Computed values

Calculations on a (110)-oriented surface of Sr-Zn compound Sr₂Zn₃ (Cmce, No. 64) (d_slab = 9.9 Å) with PBEsol yield a vacuum work function of 2.74 eV.
Calculations on Ti_Al in silver aluminum telluride AgAlTe₂ (I4̄2d, No. 122) (25% Ti doping) with DD-r²SCANH yield a calculated widest DOS gap near the Fermi level E_F of 1.560 eV, a calculated HOMO-LUMO energy gap ΔE_HL of 1.560 eV, a net spin magnetic moment per cell of 1 Bohr magnetons and a maximum site-projected spin moment of 0.945 Bohr magnetons. When undoped AgAlTe2 (chalcopyrite, I-42d) is measured, the band gap is 2.27 eV (direct).
With optB88-vdW, we obtain for a (101)-oriented surface of Y-Cu-Al compound Y₅Cu₄Al (P4/mmm, No. 123) (d_slab = 10.1 Å) (remark: doubtful) a density of electronic states g(E) within roughly 0.2 eV on either side of the Fermi level of 0.940 states/eV per atom.
Calculations on a (100) film of Ca-Au-Zn compound CaAuZn₃ (roughly 8 Å in thickness, outermost Au sites occupied by Pt) with PBEsol yield a vacuum work function of 3.28 eV.
Calculations on MgMnVP₂O₈F₂ (P1̄, No. 2) with r²SCAN+rVV10 yield a maximum site-projected spin moment of 3.774 Bohr magnetons.
With PBEsol, we obtain for the (010) surface of CoTi2S4 (C2/m) (6.6 Å film) a density of electronic states g(E) within roughly 0.2 eV on either side of the Fermi level of 0.584 states/eV per atom.
Calculations on wolframite-type InVO₄ with DSH yield a calculated widest DOS gap near the Fermi level E_F of 4.022 eV and a calculated HOMO-LUMO energy gap ΔE_HL of 4.022 eV.
With PET-OMat-S+D3(BJ) (machine-learned potential), we obtain for HfTiSnSe₃S₃ (Cm, No. 8) an E_form of -1.02 eV per atom.
With PBEsol, we obtain for Ag₂SnSTe₂ (Cmc2₁, No. 36) a reflectance R at λ = 589 nm of 28.65 %, a real refractive index (589 nm) of 3.011, a k at 589 nm of 0.890, a real refractive index (193 nm) of 1.523 and a k at 193 nm of 1.929.
With r²SCAN+D3(BJ)-ATM, we obtain for a (112̄0)-oriented surface of lanthanum yttrium oxide LaYO₂ (R3̄m, No. 166) (d_slab = 13.4 Å) a surface energy of 0.99 J m⁻².
With r²SCAN+rVV10, we obtain for Cd_Al (site 2 of 2) in scandium gallium aluminum nitride Sc₃Ga₃Al₂N₈ (Cmm2, No. 35) (1-in-4 replacement) a net spin magnetic moment per cell of 1 Bohr magnetons and a maximum site-projected spin moment of 0.260 Bohr magnetons.
With HSE12s, we obtain for a (100)-oriented surface of Mg-La compound MgLa₂ (Cmcm, No. 63) (d_slab = 3.8 Å) (remark: doubtful) a density of electronic states g(E) within roughly 0.2 eV on either side of the Fermi level of 1.194 states/eV per atom.
Calculations on Nb_Ti (8-fold site) in titanium germanide Ti₅Ge₃ (P6₃/mcm, No. 193) (1-in-20 replacement) with HSE06 yield a ΔE_sub of 0.22 eV.
Calculations on a (110)-oriented surface of Nb-V-Fe compound NbVFe₂ (P4/mmm, No. 123) (d_slab = 5.9 Å) with r2SCAN (remark: doubtful: it includes the strain energy of another functional's geometry) yield a surface energy of 2.35 J m⁻².
Calculations on the Ti-Zn-Ga compound Ti₄ZnGa₁₁ (P4mm, No. 99) with LDA yield an E_form of -0.44 eV per atom.
Calculations on TiBi4 (C2/c) with HISS yield a calculated bandgap energy of 0.00 eV.
With r²SCAN+rVV10, we obtain for 1T-PtSe2 (P-3m1) a density of electronic states g(E) within roughly 0.4 eV on either side of the Fermi level of 0.261 states/eV per atom.
With PBEsol+DMFT, we obtain for Sn_Cr (site 1 of 2) in manganese chromium titanium selenide MnCr₂TiSe₆ (R3, No. 146) (1-in-6 replacement) a maximum long-time d-shell magnetic moment in the paramagnetic phase of 4.662 Bohr magnetons and a max. d-shell μ_inst of 4.701 Bohr magnetons.
With r2SCAN, we obtain for a (101̄1)-oriented surface of Ca-Zn-Bi compound CaZn₂Bi₂ (P3̄m1, No. 164) (d_slab = 10.4 Å) an E_vac − E_VBM of 4.02 eV.
With PET-OMAD-S (machine-learned potential), we obtain for a (101̄0)-oriented surface of platinum boride Pt₃B₂ (R3̄c, No. 167) (d_slab = 3.4 Å) a surface energy of 1.51 J m⁻².
With r2SCAN, we obtain for Sn_Ga (4-fold site) in calcium silver gallium germanide Ca₂AgGa₃Ge₄ (C222, No. 21) (1-in-9 replacement) a ΔE_sub of 0.48 eV.
Calculations on In_Pt in potassium platinum hydride K₃PtH₅ (P4/mbm, No. 127) (1-in-4 replacement) with AM05 yield a calculated widest DOS gap near the Fermi level E_F of 2.940 eV and a calculated HOMO-LUMO energy gap ΔE_HL of 0.000 eV.
Calculations on As_Sn in Hf-Zr-Mn-Sn compound Hf₃Zr₃MnSn₂ (P6̄2m, No. 189) (25% As doping) with r2SCAN yield a lattice constant a of 7.756 Å, a c-axis lattice parameter of 3.571 Å, a ⟨d_NN⟩ (dopant site, 9-fold coordination) of 2.921 Å and a volumetric strain based on volume per atom of -2.303 %.
With PBEsol, we obtain for the Ni-Fe compound NiFe (R3m, No. 160) a lattice constant a of 2.474 Å and a c-axis lattice parameter of 48.92 Å.